Computed values

Formula & Space group & Method & Formation energy from the elements [eV/atom] \\
\hline
monoclinic Mg$_{5}$CdS$_{6}$ & Cm & r²SCANh & -1.5 \\